Calculated properties

Crystal	Space group	Case	Functional	Remark	Result
Mg3CdSe4	P-43m	negative charge carriers (e⁻)	r²SCAN with spin–orbit coupling	-	thermoelectric power at room temperature and a carrier density of 1e+18 cm⁻³ -287 μV K⁻¹; thermoelectric power at room temperature and a carrier density of 1e+19 cm⁻³ -116 μV K⁻¹; thermoelectric power at room temperature and a carrier density of 1e+20 cm⁻³ -30 μV K⁻¹
Li10B14O25Cl2	F23	negative charge carriers (e⁻)	r²SCAN with spin–orbit coupling	-	thermoelectric power at room temperature and a carrier density of 1e+18 cm⁻³ -549 μV K⁻¹; thermoelectric power at room temperature and a carrier density of 1e+19 cm⁻³ -352 μV K⁻¹; thermoelectric power at room temperature and a carrier density of 1e+20 cm⁻³ -167 μV K⁻¹; thermoelectric power at room temperature and a carrier density of 1e+21 cm⁻³ -21 μV K⁻¹
LiB2N2H11	P2_1/c	negative charge carriers (e⁻)	r²SCAN with spin–orbit coupling	-	thermoelectric power at room temperature and a carrier density of 1e+18 cm⁻³ -625 μV K⁻¹; thermoelectric power at room temperature and a carrier density of 1e+19 cm⁻³ -428 μV K⁻¹; thermoelectric power at room temperature and a carrier density of 1e+20 cm⁻³ -239 μV K⁻¹; thermoelectric power at room temperature and a carrier density of 1e+21 cm⁻³ -77 μV K⁻¹
PtTi3S8	R-3m	valence-band holes	HSE06 with spin–orbit coupling	-	thermoelectric power at room temperature and a carrier density of 1e+18 cm⁻³ 443 μV K⁻¹; thermoelectric power at room temperature and a carrier density of 1e+19 cm⁻³ 256 μV K⁻¹; thermoelectric power at room temperature and a carrier density of 1e+20 cm⁻³ 124 μV K⁻¹; thermoelectric power at room temperature and a carrier density of 1e+21 cm⁻³ 32 μV K⁻¹
Y(NH3)(BH4)3 (monoammine yttrium borohydride)	Cmc2_1	valence-band holes	r²SCAN with spin–orbit coupling	-	thermoelectric power at room temperature and a carrier density of 1e+18 cm⁻³ 662 μV K⁻¹; thermoelectric power at room temperature and a carrier density of 1e+19 cm⁻³ 464 μV K⁻¹; thermoelectric power at room temperature and a carrier density of 1e+20 cm⁻³ 269 μV K⁻¹; thermoelectric power at room temperature and a carrier density of 1e+21 cm⁻³ 106 μV K⁻¹
LaAl3O6	C2/c	electrons	HSE06 with spin–orbit coupling	-	thermoelectric power at room temperature and a carrier density of 1e+18 cm⁻³ -389 μV K⁻¹; thermoelectric power at room temperature and a carrier density of 1e+19 cm⁻³ -193 μV K⁻¹; thermoelectric power at room temperature and a carrier density of 1e+20 cm⁻³ -68 μV K⁻¹
Li(NH3)B3H8	Cc	valence-band holes	r²SCAN with spin–orbit coupling	The holes are so heavy that they may hop rather than move in bands, which the calculation assumes	thermoelectric power at room temperature and a carrier density of 1e+18 cm⁻³ 757 μV K⁻¹; thermoelectric power at room temperature and a carrier density of 1e+19 cm⁻³ 559 μV K⁻¹; thermoelectric power at room temperature and a carrier density of 1e+20 cm⁻³ 360 μV K⁻¹; thermoelectric power at room temperature and a carrier density of 1e+21 cm⁻³ 159 μV K⁻¹
BaSrTe2	R-3m	negative charge carriers (e⁻)	r²SCAN with spin–orbit coupling	-	thermoelectric power at room temperature and a carrier density of 1e+18 cm⁻³ -486 μV K⁻¹; thermoelectric power at room temperature and a carrier density of 1e+19 cm⁻³ -291 μV K⁻¹; thermoelectric power at room temperature and a carrier density of 1e+20 cm⁻³ -118 μV K⁻¹; thermoelectric power at room temperature and a carrier density of 1e+21 cm⁻³ -30 μV K⁻¹